amorphous Ge39Sn8Te53 by r2SCAN+rVV10 (remark: a learned potential made the glass; this method failed its lab check; its conductivities tend to be low) => Allen-Feldman thermal conductivity (100 K) 0.152 W/(m K), Allen-Feldman thermal conductivity (150 K) 0.158 W/(m K), Allen-Feldman thermal conductivity (200 K) 0.161 W/(m K), Allen-Feldman thermal conductivity (250 K) 0.162 W/(m K), Allen-Feldman thermal conductivity (400 K) 0.163 W/(m K), Allen-Feldman thermal conductivity (500 K) 0.164 W/(m K)
non-crystalline Al0.78Zr0.22O1.61 by r2SCAN+rVV10 (remark: a learned potential made the glass; this method failed its lab check; its conductivities tend to be low) => Allen-Feldman thermal conductivity (100 K) 0.501 W/(m K), Allen-Feldman thermal conductivity (150 K) 0.783 W/(m K), Allen-Feldman thermal conductivity (200 K) 1.00 W/(m K), Allen-Feldman thermal conductivity (250 K) 1.17 W/(m K), Allen-Feldman thermal conductivity (400 K) 1.44 W/(m K), Allen-Feldman thermal conductivity (500 K) 1.53 W/(m K)
amorphous Ga29In29Sn29Zn13 oxide by r2SCAN+rVV10 (remark: a learned potential made the glass; this method failed its lab check; its conductivities tend to be low) => Allen-Feldman thermal conductivity (100 K) 0.454 W/(m K), Allen-Feldman thermal conductivity (150 K) 0.600 W/(m K), Allen-Feldman thermal conductivity (200 K) 0.699 W/(m K), Allen-Feldman thermal conductivity (250 K) 0.768 W/(m K), Allen-Feldman thermal conductivity (400 K) 0.874 W/(m K), Allen-Feldman thermal conductivity (500 K) 0.906 W/(m K)
non-crystalline Hf0.57Mg0.43O1.57 by r2SCAN+rVV10 (remark: a learned potential made the glass; this method failed its lab check; its conductivities tend to be low) => Allen-Feldman thermal conductivity (600 K) 1.03 W/(m K)
amorphous Ge42As7Te29Se22 by r2SCAN+rVV10 (remark: a learned potential made the glass; this method failed its lab check; its conductivities tend to be low) => Allen-Feldman thermal conductivity (600 K) 0.162 W/(m K)
non-crystalline Si0.69Ba0.25Al0.06O1.72 by r2SCAN+rVV10 (remark: a learned potential made the glass; this method failed its lab check; its conductivities tend to be low) => Allen-Feldman thermal conductivity (600 K) 0.717 W/(m K)
amorphous tin gallium zinc oxide (Ga/(Sn+Ga+Zn) = 0.27, Zn/(Sn+Ga+Zn) = 0.1) by r2SCAN+rVV10 (remark: a learned potential made the glass; this method failed its lab check; its conductivities tend to be low) => Allen-Feldman thermal conductivity (600 K) 0.932 W/(m K)
non-crystalline Sb22Te78 by r2SCAN+rVV10 (remark: a learned potential made the glass; this method failed its lab check; its conductivities tend to be low) => Allen-Feldman thermal conductivity (600 K) 0.162 W/(m K)
amorphous La43Al22Hf18Zr17 oxynitride with 46% N by r2SCAN+rVV10 (remark: a learned potential made the glass; this method failed its lab check; its conductivities tend to be low) => Allen-Feldman thermal conductivity (100 K) 0.372 W/(m K), Allen-Feldman thermal conductivity (150 K) 0.502 W/(m K), Allen-Feldman thermal conductivity (200 K) 0.597 W/(m K), Allen-Feldman thermal conductivity (250 K) 0.663 W/(m K), Allen-Feldman thermal conductivity (400 K) 0.769 W/(m K), Allen-Feldman thermal conductivity (500 K) 0.801 W/(m K)
non-crystalline Ta0.84Zr0.16O2.42 by r2SCAN+rVV10 (remark: a learned potential made the glass; this method failed its lab check; its conductivities tend to be low) => Allen-Feldman thermal conductivity (600 K) 0.844 W/(m K)
non-crystalline Sc0.29Ti0.27Zr0.25La0.19O1.76 by r2SCAN+rVV10 (remark: a learned potential made the glass; this method failed its lab check; its conductivities tend to be low) => Allen-Feldman thermal conductivity (100 K) 0.446 W/(m K), Allen-Feldman thermal conductivity (150 K) 0.646 W/(m K), Allen-Feldman thermal conductivity (200 K) 0.790 W/(m K), Allen-Feldman thermal conductivity (250 K) 0.892 W/(m K), Allen-Feldman thermal conductivity (400 K) 1.05 W/(m K), Allen-Feldman thermal conductivity (500 K) 1.10 W/(m K)
non-crystalline Ge7S7Sb30Se56 by r2SCAN+rVV10 (remark: a learned potential made the glass; this method failed its lab check; its conductivities tend to be low) => Allen-Feldman thermal conductivity (600 K) 0.163 W/(m K)